We ran G0W0@ωB97X-D3(BJ)//ωB97X-D3(BJ) on gaseous InCl3(OMe2) (name: trichloro(dimethyl ether)indium) (remark: not checked against measurements) and found that its E_B of occupied level 14 (numbered from the HOMO, degenerate levels grouped) is 22.8 eV, its E_B of occupied level 15 (numbered from the HOMO, degenerate levels grouped) is 23.8 eV, its E_B of occupied level 16 (numbered from the HOMO, degenerate levels grouped) is 24.5 eV, its E_B of occupied level 17 (numbered from the HOMO, degenerate levels grouped) is 24.9 eV, its E_B of occupied level 18 (numbered from the HOMO, degenerate levels grouped) is 25.6 eV and its E_B of occupied level 19 (numbered from the HOMO, degenerate levels grouped) is 25.9 eV.
When gaseous AlCl2(NHtBu) (name: (tert-butylamido)dichloroaluminium) is calculated with G0W0@ωB97X-D3(BJ)//ωB97X-D3(BJ) (remark: not checked against measurements), the E_B of occupied level 14 (numbered from the HOMO, degenerate levels grouped) is 16.1 eV, the E_B of occupied level 15 (numbered from the HOMO, degenerate levels grouped) is 16.5 eV, the E_B of occupied level 16 (numbered from the HOMO, degenerate levels grouped) is 18.8 eV, the E_B of occupied level 17 (numbered from the HOMO, degenerate levels grouped) is 22.6 eV, the E_B of occupied level 18 (numbered from the HOMO, degenerate levels grouped) is 24.4 eV and the E_B of occupied level 19 (numbered from the HOMO, degenerate levels grouped) is 25.0 eV.
When gaseous TeMePh (name: methyl(phenyl)tellurium) is calculated with G0W0@ωB97X-D3(BJ)//ωB97X-D3(BJ) (remark: not checked against measurements), the E_B of occupied level 14 (numbered from the HOMO, degenerate levels grouped) is 17.0 eV, the E_B of occupied level 15 (numbered from the HOMO, degenerate levels grouped) is 18.4 eV, the E_B of occupied level 16 (numbered from the HOMO, degenerate levels grouped) is 19.6 eV, the E_B of occupied level 17 (numbered from the HOMO, degenerate levels grouped) is 19.8 eV, the E_B of occupied level 18 (numbered from the HOMO, degenerate levels grouped) is 22.9 eV and the E_B of occupied level 19 (numbered from the HOMO, degenerate levels grouped) is 23.6 eV.
When gaseous SnMe3(OPh) (name: trimethyl(phenoxo)tin) is calculated with G0W0@ωB97X-D3(BJ)//ωB97X-D3(BJ) (remark: not checked against measurements), the E_B of occupied level 14 (numbered from the HOMO, degenerate levels grouped) is 16.2 eV, the E_B of occupied level 15 (numbered from the HOMO, degenerate levels grouped) is 17.1 eV, the E_B of occupied level 16 (numbered from the HOMO, degenerate levels grouped) is 19.0 eV, the E_B of occupied level 17 (numbered from the HOMO, degenerate levels grouped) is 19.5 eV, the E_B of occupied level 18 (numbered from the HOMO, degenerate levels grouped) is 22.4 eV and the E_B of occupied level 19 (numbered from the HOMO, degenerate levels grouped) is 23.0 eV.
When gaseous SnCl3(dmae) (name: trichloro(2-dimethylaminoethoxo)tin) is calculated with G0W0@ωB97X-D3(BJ)//ωB97X-D3(BJ) (remark: not checked against measurements), the E_B of occupied level 14 (numbered from the HOMO, degenerate levels grouped) is 15.2 eV, the E_B of occupied level 15 (numbered from the HOMO, degenerate levels grouped) is 15.4 eV, the E_B of occupied level 16 (numbered from the HOMO, degenerate levels grouped) is 16.0 eV, the E_B of occupied level 17 (numbered from the HOMO, degenerate levels grouped) is 16.4 eV, the E_B of occupied level 18 (numbered from the HOMO, degenerate levels grouped) is 17.2 eV and the E_B of occupied level 19 (numbered from the HOMO, degenerate levels grouped) is 17.7 eV.
When gaseous Al(EtCp)Me2 (name: (ethylcyclopentadienyl)dimethylaluminium) is calculated with G0W0@ωB97X-D3(BJ)//ωB97X-D3(BJ) (remark: not checked against measurements), the E_B of occupied level 14 (numbered from the HOMO, degenerate levels grouped) is 16.9 eV, the E_B of occupied level 15 (numbered from the HOMO, degenerate levels grouped) is 17.8 eV, the E_B of occupied level 16 (numbered from the HOMO, degenerate levels grouped) is 18.2 eV, the E_B of occupied level 17 (numbered from the HOMO, degenerate levels grouped) is 20.6 eV, the E_B of occupied level 18 (numbered from the HOMO, degenerate levels grouped) is 21.3 eV and the E_B of occupied level 19 (numbered from the HOMO, degenerate levels grouped) is 22.6 eV.
When gaseous GaCl2(NC4H8) (name: dichloro(pyrrolidino)gallium) is calculated with G0W0@ωB97X-D3(BJ)//ωB97X-D3(BJ) (remark: not checked against measurements), the E_B of occupied level 14 (numbered from the HOMO, degenerate levels grouped) is 16.6 eV, the E_B of occupied level 15 (numbered from the HOMO, degenerate levels grouped) is 17.3 eV, the E_B of occupied level 16 (numbered from the HOMO, degenerate levels grouped) is 19.5 eV, the E_B of occupied level 17 (numbered from the HOMO, degenerate levels grouped) is 19.6 eV, the E_B of occupied level 18 (numbered from the HOMO, degenerate levels grouped) is 23.5 eV and the E_B of occupied level 19 (numbered from the HOMO, degenerate levels grouped) is 24.0 eV.
When gaseous SbH2(NEt2) (name: (diethylamido)dihydridoantimony) is calculated with G0W0@ωB97X-D3(BJ)//ωB97X-D3(BJ) (remark: not checked against measurements), the E_B of occupied level 14 (numbered from the HOMO, degenerate levels grouped) is 20.6 eV, the E_B of occupied level 15 (numbered from the HOMO, degenerate levels grouped) is 22.9 eV, the E_B of occupied level 16 (numbered from the HOMO, degenerate levels grouped) is 24.3 eV and the E_B of occupied level 17 (numbered from the HOMO, degenerate levels grouped) is 27.5 eV.
When gaseous Al(dmae) (name: (2-dimethylaminoethoxo)aluminium) is calculated with G0W0@ωB97X-D3(BJ)//ωB97X-D3(BJ) (remark: not checked against measurements), the E_B of occupied level 14 (numbered from the HOMO, degenerate levels grouped) is 21.5 eV, the E_B of occupied level 15 (numbered from the HOMO, degenerate levels grouped) is 23.8 eV, the E_B of occupied level 16 (numbered from the HOMO, degenerate levels grouped) is 24.1 eV, the E_B of occupied level 17 (numbered from the HOMO, degenerate levels grouped) is 29.2 eV and the E_B of occupied level 18 (numbered from the HOMO, degenerate levels grouped) is 30.2 eV.
When gaseous AlMe2(OtBu) (name: (tert-butoxo)dimethylaluminium) is calculated with G0W0@ωB97X-D3(BJ)//ωB97X-D3(BJ) (remark: not checked against measurements), the E_B of occupied level 14 (numbered from the HOMO, degenerate levels grouped) is 22.4 eV, the E_B of occupied level 15 (numbered from the HOMO, degenerate levels grouped) is 24.7 eV and the E_B of occupied level 16 (numbered from the HOMO, degenerate levels grouped) is 30.0 eV.